Computed values

Within HSE06 (partly with r2SCAN force constants) + T-matrix and Boltzmann transport, H replacing O (H_O) in ZnInGaO4 in #160 (ordered model, O site with 1 Ga and 3 Zn neighbors, q = +1, defect density 1e20 cm⁻³, without phonon-carrier scattering) (remark: the same calculation in r2SCAN missed its lab check on dopants that give free carriers; the defect's scattering is probably a little low; the real, disordered material conducts heat much less well) is found to have an average phonon-defect scattering rate at 0.5 THz of 0.010 ns⁻¹ and an average phonon-defect scattering rate at 1 THz of 0.21 ns⁻¹. N on Se's site in Ge4SeS3 in P-1 (an ordered alloy) was studied in DD-RSH-CAM (remark: this charge state isn't settled), where its r_min(N–Ge), charge state q = +1 equals 1.88 angstrom, its off-center displacement of N (charge state +1) equals 0.74 angstrom, its r_min(N–Ge), charge state q = -1 equals 1.91 angstrom and its off-center displacement of N (charge state -1) equals 0.51 angstrom.